crystal & space group & case & theory & remark & net magnetic moment μ [μB per atom] \\
\hline
(1 0 1) tetragonal TaCo$_8$ surface & I4/mmm & d$_{slab}$ = 9.6 Å & HSE06 & - & 1.46 \\
(1 0 0) tetragonal UCuPO surface & P4/nmm & d$_{slab}$ = 7.4 Å & PBEsol & - & 0.50 \\
tetragonal Nb$_2$MnRu$_3$ & P4/mmm & - & PBEsol+SOC & - & 0.72 \\
(11-20) rhombohedral Co$_4$ZnGa$_3$ surface & R-3m & d$_{slab}$ = 4.0 Å & r²SCAN & doubtful: the cells may be in different spin or electronic states, so their differences needn't come from the stated change & 0.78 \\
(11-20) trigonal CsCrVCl$_6$ surface & P312 & d$_{slab}$ = 6.2 Å & HSE06 & - & 0.67 \\
hexagonal TmPtP & P-6m2 & - & PBEsol+U+SOC & - & 0.56 \\
(1 0 0) tetragonal Cr$_3$NAs surface & I4/mcm & d$_{slab}$ = 10.5 Å & r²SCAN+rVV10 & doubtful: the cells may be in different spin or electronic states, so their differences needn't come from the stated change & 1.19 \\
Co5Ir7 & Cmmm & - & HSEsol & doubtful: the cell isn't fully relaxed & 0.95 \\
NbGe & - & (001) surface slab, ≈10 Å thick, Nb → Mn substitution at the outermost Nb sites & HSE06 & - & 0.47 \\
orthorhombic cerium(III) sulfide (Ce$_2$S$_3$) & Pnma & (0 0 1) surface plane, d$_{slab}$ = 7.6 Å & PBEsol & - & 0.40 \\
trigonal WHfTiS$_6$ & P312 & - & HSE06 & - & 0.22 \\
trigonal MnSeTe & P3m1 & 2D slab, layer number N = 1 & r²SCAN+rVV10 & - & 1.03 \\
AcCuF6 & R-3m & (11-20) surface, 3.6 Å film & vdW-DF2 & - & 0.25 \\
(1 0 0) tetragonal Mn$_3$Co$_4$Ga surface & I4/mmm & d$_{slab}$ = 6.0 Å & r²SCAN & - & 2.09 \\
orthorhombic Zr$_2$Mn$_3$Ge$_4$ & Fmmm & - & r²SCAN-L & - & 0.59 \\
triclinic TiVWFe$_5$Co$_4$ & P1 & - & r²SCAN & doubtful & 0.89 \\
BaRuO4 & I41/a & - & AM05 & not the ground state & 0.33 \\
(1 0 0) orthorhombic Mn$_2$Co$_3$Al surface & Cmmm & d$_{slab}$ = 7.9 Å & HISS & - & 2.03 \\
CrAl & - & (110) surface slab, ≈11 Å thick, Al → In substitution at the outermost Al sites & r²SCAN & doubtful & 0.22 \\
ScHfNi & - & (001) film, about 8 Å thick (on the ordered crystal's own axes), with Ti for the outermost Sc & HSE06 & - & 0.25 \\
PdNi$_4$ & - & (110) surface slab, approx. thickness: 8 Å, orientation: {210} (parent cubic basis), substitution: Fe for outermost Ni & HSEsol & - & 1.29 \\
tetragonal Mn$_2$FeCoAl$_2$ & P4mm & - & N12 & - & 0.60 \\
tetragonal MnCo$_4$Al$_5$ & P4/mmm & - & vdW-DF-C09 & - & 0.18 \\
monoclinic manganese(II) pyroarsenate (Mn$_2$As$_2$O$_7$) & C2/m & (1 1 0) surface plane, d$_{slab}$ = 10.4 Å & r²SCAN & not the ground state & 0.91 \\
(1 0 0) tetragonal RuCo$_2$Cu surface & I-4m2 & d$_{slab}$ = 5.3 Å & HSE06 & - & 1.53 \\
(1 1 0) tetragonal Co$_2$NiCu$_2$ surface & I4mm & d$_{slab}$ = 3.5 Å & vdW-DF-cx & - & 0.83 \\
(0 0 1) monoclinic MnSe$_2$O$_5$ surface & C2/c & d$_{slab}$ = 7.6 Å & HSE06 & - & 0.62 \\
triclinic ordered Mo$_{2.5}$W$_{0.5}$FeS$_4$ & P1 & - & PBEsol & - & 0.43 \\
TaW4Mo4 & - & (100) film, about 10 Å thick (on the ordered crystal's own axes), with Cr for the outermost Mo & r²SCAN & - & 0.71 \\
monoclinic Ca$_2$MnBr$_6$ & C2/m & - & HSE12s & - & 0.56 \\
(0 1 0) monoclinic W$_2$Mo$_2$Co surface & Cm & d$_{slab}$ = 7.8 Å & r²SCAN & - & 0.27 \\
(1 0 0) tetragonal CoPtCu$_2$ surface & I4/mmm & d$_{slab}$ = 3.6 Å & MS-B86bl & - & 0.62 \\